DFT results

hybrid DFT (HSE06) run on V₆Mo₅Ir [Immm], neutral Mo on the vanadium site (Mo_V) (8-fold site), 24-atom cell, chemical potentials of the pure elements (remark: doubtful: it includes the strain energy of another functional's geometry) finished: defect formation energy = 0.39 eV
r²SCAN+D3(BJ)-ATM+SOC run on ordered InAs₀.₄Sb₀.₆ (010) surface [Imm2], 11.2 Å thick (remark: doubtful: it includes the strain energy of another functional's geometry) finished: surface energy = 0.53 J/m2
WC run on YSc₃C₂S₂ [P3m1] (remark: doubtful: it includes the strain energy of another functional's geometry) finished: energy of formation = -1.38 eV/atom
DFT (PBEsol) run on Ti4IrRh [P4/mmm], (101) surface, 8.7 Å film finished: work function = 3.36 eV
DFT (r2SCAN) run on calcium zirconate (0001) surface [R3̄], 10.1 Å thick finished: electron affinity = 0.42 eV
DFT (PBEsol) run on Nb₃AsP₂ [Fdd2] finished: energy of formation = -0.98 eV/atom
MS1 run on YAg₂Si₂ [I4/mmm], Ca replacing Y (CaY), 1/5 substitution (remark: doubtful: it includes the strain energy of another functional's geometry) finished: substitution energy = 0.70 eV
DD-r²SCANH+SOC run on Sc₂Ga₂AlN₅ [R3m] finished: calculated widest gap near the Fermi level = 2.708 eV, calculated gap between filled and empty levels = 2.708 eV